First-principles data

- rhombohedral BaTiO₃, scandium atom occupying a barium lattice site (Sc_{Ba}): r²SCAN distance between Sc and its nearest neighbor O in the +1 charge state 2.09 angstrom, magnitude of the Sc displacement from its lattice site for defect charge +1 0.86 angstrom